Calculated properties

bare Mo(110) slab, surface Mo atom (bonded to H and 10 Mo, and to C and Si of the adsorbate; 0.1 Å above the adsorbate-free surface's top heavy atom; one of 2 alike) beside reacted SiMe3Cl (split into C3H9Si (on Mo) and Cl (on Mo)), coverage = 0.89/nm2 | RPBE ΔSCF on r2SCAN+rVV10 geometries (remark: its lab check passed, but had no case like this; other products may be lower) | binding energy of the Mo 3d5/2 photoemission line (zero at the Fermi level, calibrated using one measured line): 227.80 eV | Mo 3d5/2 BE shift from the substrate signal: -0.10 eV